First-principles data

Calculations on the gas-phase ligand exchange Pt(CH2CHCH2)2 + AlCl3 → Pt(CH2CHCH2)Cl + Al(CH2CHCH2)Cl2 with PW6B95-D3(BJ)//ωB97X-D3(BJ) (remark: not checked against measurements) yield a relative enthalpy ΔH of the singlet TS in step 1 of 2 at 298 K (separated reactants as zero) of -43.2 kJ mol⁻¹.

Calculations on the gas-phase dissociative ionization e⁻ + SnMe(NH2) → SnMe⁺ + NH2 + 2 e⁻ with r2SCAN-D4//ωB97X-D3(BJ) (remark: not checked against measurements) yield a thermodynamic threshold energy at 0 K of 9.99 eV.

Calculations on Sn_5 cluster supported on a MoS₂ monolayer (most stable configuration found, no reaction with the surface) with GGA-PBEsol (remark: the same calculation in r2SCAN+rVV10 missed its lab check; the program warned about an electronic state) yield an energy released per atom on forming the adsorbed cluster from free gas-phase atoms (positive if exothermic) of 2.82 eV.

With PBE0-D3(BJ), we obtain for gaseous Ta(CH3O)5 a total dipole moment of 0.88 D, an E(HOMO) of -7.65 eV, a computed E_LUMO − E_HOMO of 7.36 eV, a zero-point energy of 549.5 kJ mol⁻¹ and a standard molar entropy S°_m(298 K) of 581 J/(mol K).

With PBEsol on r2SCAN+rVV10 geometries, we obtain for a shorted capacitor of tetragonal (P4mm) PbZr0.5Ti0.5O3 (001) between SrO-ended SrMoO3(001) electrodes (17 cation planes thick, ending in (Zr,Ti)O2, ordered alloy, cubic perovskite SrMoO3 strained to fit the film, abrupt single-domain model) (remark: not checked against measurements; carriers spilled into the film in r2SCAN+rVV10, so barriers and fields reflect a pinned band edge, not the interface) an out-of-plane internal field E_int in the film (positive if parallel to the polarization) of -4.7 MV/cm.

Calculations on a Li atom occupying a Co lattice site in B20 CoSi (space group P2₁3, No. 198) with RPBE (remark: not checked against measurements) yield an algebraically smallest eigenvalue of Pij, the elastic dipole tensor (positive if the crystal expands) of 1.9 eV, a middle principal value of the elastic dipole tensor Pij (positive = expands the crystal) of 1.9 eV and a highest principal component of the elastic dipole tensor, P_max (positive for expansion of the host) of 4.6 eV.

With harmonic transition-state theory on r2SCAN+rVV10//rev-vdW-DF2, we obtain for the bond scission of adsorbed HCO that gives CH* and O* on nickel (111) (remark: the same calculation in rev-vdW-DF2 missed its lab check on barriers) a log10(k1/s⁻¹), forward step, T = 200 °C of 3.3, a log10(k1/s⁻¹), forward step, T = 300 °C of 4.9, a log10(k1/s⁻¹), forward step, T = 400 °C of 6.1 and a base-10 logarithm of the per-site reverse rate constant in s⁻¹ at 300 °C and unit coverages of 0.2.

With harmonic transition-state theory on optB88-vdW//rev-vdW-DF2, we obtain for the formation of MoBr₃* and Br* from MoBr₄* on the Mo/N-terminated β-Mo₂N(001) slab (remark: the same calculation in rev-vdW-DF2 missed its lab check on barriers; it probably has a faster way to split; a reactant or product has no intact minimum) a log10(k1/s⁻¹), forward step, T = 200 °C of 6.8, a log10(k1/s⁻¹), forward step, T = 300 °C of 7.9, a log10(k1/s⁻¹), forward step, T = 400 °C of 8.6 and a log10 of the reactive sticking probability at 300 °C of 0.0.

With PBEsol on HSE06 geometries, we obtain for the model's 9 Hf atoms bonded to six O in the amorphous Hf0.5Zr0.5O2 in a stack of Hf₀.₅Zr₀.₅O₂/SiO₂ (IL)/Si(001) (remark: atoms' shifts narrowly missed their lab check; one small model of the interface; the frozen core made Hf's shifts 21% too large in test molecules) an average initial-state binding-energy shift ΔEB of the Hf 4f level from its mean in the interior of the amorphous Hf₀.₅Zr₀.₅O₂ of 0.04 eV, an initial-state Hf 4f XPS shift (minimum, referenced to the average peak position inside the amorphous Hf₀.₅Zr₀.₅O₂ film) of -0.36 eV and a max initial-state ΔEB(Hf 4f) relative to the average EB inside the amorphous Hf₀.₅Zr₀.₅O₂ of 0.30 eV.

With GGA-PBEsol, we obtain for N at the coincidence interface of Ir(111) with N-terminated WC-type TaN(0001) (one impurity atom per 1.02 nm², near-coincidence match of 16:13 surface cells, in-plane rotation 13.9°, misfit accommodated by straining TaN 2.7% and 2.7%) (remark: the same calculation in r2SCAN missed its lab check; an idealized interface, with no sites tried inside the TaN; the fracture surfaces are metastable) a ΔW_sep per solute atom (Rice-Wang), solute on the TaN fracture surface, negative for embrittlement of -0.08 eV.

With RPBE on rescaled rev-vdW-DF2 geometries, we obtain for an interstitial B atom beneath the Al(111) surface (2.0 B atoms/nm², lowest-energy site within 2.15 Å below the surface) (remark: the same calculation in rev-vdW-DF2 missed its lab check on pure metals) an absorption energy of B relative to BH₃(g) − 3/2 H₂(g) (negative = exothermic) of 0.31 eV.

Calculations on the decomposition of chemisorbed or physisorbed NH₂NH to surface-bound NHNH and H on N/Ti-terminated TiN(100) with rev-vdW-DF2 (remark: not checked against measurements) yield a reaction energy with each species adsorbed separately of 0.51 eV.

With r2SCAN-D4//ωB97X-D3(BJ), we obtain for the reactant adduct in the vapor-phase ligand-exchange step Al(CH₃)₂Cl + SiH₂Cl₂ → AlH(CH₃)Cl + SiHCl₂CH₃ (S = 0) (remark: not checked against measurements) an enthalpy relative to the separated reactants at 298 K of -30.5 kJ mol⁻¹.

With r2SCAN-D4/SMD//B3LYP-D4, we obtain for the aqueous cleavage of the Si-O bond of SiF3-OSi(OH)F2 (a cluster model of SiO2) by HF (3 further explicit waters, etchant at 1 mol/L, associative path) (remark: this method missed its lab check) a TS4 free energy referenced to the infinitely separated reactants (Si–O bond rupture and H transfer, 25 °C) of 0.9 kJ mol⁻¹ and a G(product complex) − G(separated reactants) at 25 °C of -0.5 kJ mol⁻¹.

Calculations on the gas-phase dissociative ionization e⁻ + PO(OMe) → P(OMe)⁺ + O + 2 e⁻ with PBE0-D3(BJ)//ωB97X-D3(BJ) (remark: not checked against measurements) yield a thermodynamic threshold energy at 0 K of 14.90 eV.

With r²SCAN, we obtain for polar orthorhombic (Pca21) Hf0.5Zr0.5O2 with Yb on 12.5% of the cation sites and compensating vacancies on 3.12% of the O sites (stress-free, one quasi-random Hf14Zr14Yb4O62 cell) (remark: not checked against measurements) a Hill average of the bulk modulus, KH of 205 GPa and a shear modulus G (VRH) of 90 GPa.

With HSE06 on r2SCAN geometries, we obtain for an In atom (neighbours O at 2.06, 2.10, 2.16, 2.24, 2.27 and 2.36 Å; nearest metal Ga at 3.15 Å; 5.46 Å from the defect) at an O vacancy (charge +1; the missing O was bonded to 1 In and 2 Ga; nearest metals Ga at 1.7 Å, In at 2.1 Å, Ga at 2.3 Å, Ga at 3.2 Å and Ga at 3.7 Å) in In-Ga-Zn oxide (amorphous, 2:3:1 metal atomic ratio) (remark: a learned potential made the glass; this form is never the stable one in HSE06) a s contribution to the local spin moment in the PAW sphere of 0.002 electrons, a p-orbital spin population in the atom's PAW sphere of 0.001 electrons and a d spin density integrated over the atom's PAW sphere of 0.001 electrons.

Calculations on Hacac(ads) on Rh(111) (Hacac: acetylacetone (enol)) with rev-vdW-DF2 (remark: this method missed its lab check) yield an adsorption energy (negative values indicate binding) of -1.58 eV and a formation energy w.r.t. CH₄(g) + H₂O(g) + H₂(g) of 3.72 eV.

With HSE06 ΔSCF on r2SCAN+rVV10 geometries, we obtain for a Hf atom (bonded to 4 Cl, and to 2 O of the surface) of intact adsorbed HfCl4 on α-quartz SiO2(0001) with 9.7 geminal silanols per nm² (coverage 0.70 per nm²) (remark: not checked against measurements; less sure for a transition metal in a compound) a shift in Hf 4f7/2 core ionisation energy relative to hafnium attached to 4 Cl in HfCl₄ gas of -1.35 eV.

Calculations on the reaction SiF3I* → SiF2I* + F* on Si/Ti-terminated C54-TiSi2(131) (axes a < b < c) with harmonic transition-state theory on r2SCAN+rVV10//rev-vdW-DF2 (remark: the same calculation in rev-vdW-DF2 missed its lab check on barriers; DFT didn't follow the whole path) yield a log10(k1/s⁻¹), forward step, T = 200 °C of 7.7, a log10(k1/s⁻¹), forward step, T = 300 °C of 8.5, a log10(k1/s⁻¹), forward step, T = 400 °C of 9.0, a base-10 logarithm of the per-site reverse rate constant in s⁻¹ at 300 °C and unit coverages of -7.3 and a log10 of the reactive sticking probability at 300 °C of -0.3.

Calculations on cadmium-doped HfO₂, antipolar orthorhombic phase (Pbca), 9.38% of cation sites doped, 4.69% of oxygen sites vacant as compensation (fully relaxed, single Hf₂₉Cd₃O₆₁ SQS) with HSE06 on r2SCAN+rVV10 geometries (remark: not checked against measurements) yield a relative energy with respect to the ferroelectric Pca2_1 phase of -7.6 meV per formula unit.

With r2SCAN+rVV10, we obtain for the ligand transfer F* + Hacac → acac* + HF, which hands acac to a top Al atom (originally bonded to 6 F) on 6-fold site of α-AlF₃(01-12) (1.92 nm² supercell) (remark: this method missed its lab check on barriers; a lower path may exist; the barrier may be largely the molecule's release from another site) an E(TS) − E(adsorbed state) of 2.15 eV, a transition-state energy relative to the separated reactants of -0.26 eV and a reverse reaction barrier with the products still adsorbed of 2.12 eV.

With LAK on r2SCAN geometries, we obtain for an O atom (bonded to 2 In and 1 Ga; to 2 In, 1 Ga and 1 Zn without the defect; 3.24 Å from the defect) at an O vacancy (charge +2; the missing O was bonded to 1 In and 3 Zn; nearest metals Zn at 1.9 Å, Zn at 2.1 Å, In at 2.6 Å, Zn at 2.9 Å and Ga at 3.3 Å) in a-InGaZnO₄ model prepared by cooling at 270 K/ps (remark: such values missed their lab check; a learned potential made the glass; includes a lasting rearrangement of the glass) a ¹⁷O C_Q of 2.67 MHz.

Calculations on the gas-phase dissociative ionization e⁻ + MgEt(NH2) → Mg(NH2)⁺ + C2H5 + 2 e⁻ with ωB97M-V//ωB97X-D3(BJ) (remark: not checked against measurements) yield a thermodynamic threshold energy at 0 K of 9.50 eV.